Computed values

β-phase Si3N4 (0001) surface functionalized with NH2 at 6.0 groups/nm² and NH at 6.0 groups/nm², etch step (*N)2(*NH)SiBr + H2O(g) → (*N)2(*NH)Si(OH) + HBr(g) (H2O replacing Br), 1.50 nm² cell
functional: rev-vdW-DF2//r2SCAN+rVV10
remark: not checked against measurements
E_ads = E(surface + reactant) − E(surface) − E(reactant): -0.46 eV
relative energy of the separated products (separated reactants = 0): 0.08 eV
rxn energy (sep. reactants → sep. products, best site found): -0.29 eV
ΔE_rxn from isolated reactants to adsorbed products (before desorption): -0.37 eV

amorphous Si42C10O64 cell representing H-free SiOC with 9 at.% C, reaction Si-O + H2S → Si-SH + H-O of one molecule with one Si-O bond, at one 1.67 Å bond picked as typical, with the attacked Si bonded to 3 O and 1 C, and the leaving O to 2 Si at an angle of 131° to the bond, at the transition state
functional: r2SCAN+rVV10
remark: the glass is a bond-switching model; other bonds change too; the highest of 2 saddles
distance between the attacked Si and the leaving O: 2.05 Å
distance from the molecule-derived S to the attacked Si site: 2.94 Å
distance between the attacking molecule's sulfur and the transferring hydrogen: 2.32 Å
r(leaving O···transferred H): 0.99 Å

bixbyite In2O3, N-Zn pair (N(O)–Zn(In)), charge +3, spin 1/2, on the In site with 6 O at a mean 2.19 Å, about C1 symmetry, nucleus: In with 6 O at 2.11 to 2.29 Å, 3.1 Å from the atom with the most spin
functional: DD-PBE0 on HSE06 geometries
indium-115 quadrupole coupling constant eQV_zz/h: 203 MHz
spin density integrated over the atom's Voronoi cell: 0.007 electrons

hexagonal MoP (No. 187), migration of the O interstitial, in the fastest direction, nearly isotropic, under 1 bar each of H2O and H2, as if the solution stayed dilute and no compound formed
functional: PBEsol + harmonic transition-state theory on rescaled r2SCAN geometries and vibrations
remark: not checked against measurements
log10 permeability in atoms/(m·s) at 100 °C: -47.0
log10 permeability in atoms/(m·s) at 400 °C: -16.7
log10 permeability in atoms/(m·s) at 800 °C: -2.6

chlorinated α-Al2O3(0001), with 5.1 terminal Cl and 5.1 bridging OH per nm², reaction O-H* + AlMe2(OiPr) → O-AlMe(OiPr)* + CH4 (first ligand exchange), 1.37 nm² cell
functional: transition-state theory on r2SCAN+rVV10
remark: this method missed its lab check on barriers
log10 of the surface reaction rate constant in s⁻¹, starting from the adsorbed state, at 100 °C: -3.4
log10 of the surface reaction rate constant in s⁻¹, starting from the adsorbed state, at 200 °C: -0.2
log10 of the surface reaction rate constant in s⁻¹, starting from the adsorbed state, at 300 °C: 1.8
log10 of the surface reaction rate constant in s⁻¹, starting from the adsorbed state, at 400 °C: 3.3

reaction Si2Cl6* → 2 SiCl3* on Si-terminated CoSi2(111) precovered with 3.4 (Cp) per nm², 1.49 nm² cell
functional: harmonic transition-state theory on rev-vdW-DF2
remark: this method missed its lab check on clean surfaces' barriers; the layer rearranges into a higher form than its reference, and a lower one may exist; the search may have missed a lower arrangement of the layer; the barrier may be too low, as DFT didn't follow the whole path; DFT didn't follow the whole path; may be too fast, as any rise to the separated fragments isn't counted
200 °C forward rate constant, log10(k/s⁻¹): -19.5
300 °C forward rate constant, log10(k/s⁻¹): -14.0
400 °C forward rate constant, log10(k/s⁻¹): -10.1
decadic logarithm of the reactive sticking coefficient at 300 °C in the absence of blocking by the layer: -26.7

gaseous Pt(CO)2(py), name: dicarbonyl(pyridine)platinum
functional: ωB97M-V//ωB97X-D3(BJ)
remark: not checked against measurements
ionisation energy (vertical): 7.85 eV
IE_ad: 6.89 eV
electron affinity at the fixed neutral geometry: 0.15 eV
adiabatic electron affinity for forming the anion as weakly bound fragments: 0.63 eV
E(neutral) − E(anion) at the optimised anion geometry (weakly bound fragments): 1.32 eV

GaP, vacancy-H pair (V(P)–H(i)), charge -1, spin 1/2, about Cs symmetry, nucleus: Ga with 1 H at 1.59 Å and 3 P at 2.35 to 2.38 Å, 3.75 Å from the atom with the most spin
functional: PBEsol on HSE06 geometries
remark: the isotropic part lacks core polarization
⁶⁹Ga isotropic hyperfine coupling: 272 MHz
Ga-69 dipolar hyperfine constant A_dip (A∥ = A_iso + 2A_dip): 11.3 MHz